First-principles data

| crystal | space group | system | method | remark | surface energy [J/m²] |
|---|---|---|---|---|---|
| hexagonal pentatitanium trisilicide(10$\bar{1}$1) surface | No. 193 | - | r²SCAN | - | 2.36 |
| tetragonal Cu$_{6}$Al$_{19}$S$_{32}$(101) surface | No. 111 | - | r²SCAN | - | 0.64 |
| orthorhombic PdSn$_{2}$(221) surface | No. 64 | - | r²SCAN | - | 0.67 |
| Pd3AuN | Pm-3m | (111) face | r²SCAN | - | 1.37 |
| cubic MgHfPtZn(311) surface | No. 216 | - | r²SCAN | may be polar | 1.53 |
| orthorhombic HgSn$_{7}$S$_{8}$(010) surface | No. 26 | - | r2SCAN+rVV10 | - | 0.31 |
| rhombohedral Fe$_{3}$Al$_{13}$(0001) surface | No. 161 | spin polarisation off | r²SCAN | - | 1.53 |
| behierite (tantalum borate) | - | (101) surface plane | r²SCAN | - | 1.00 |